Mg5SrTe6 (space group C2/m); DFT-PBEsol; electron effective mass m*: 0.28 mₑ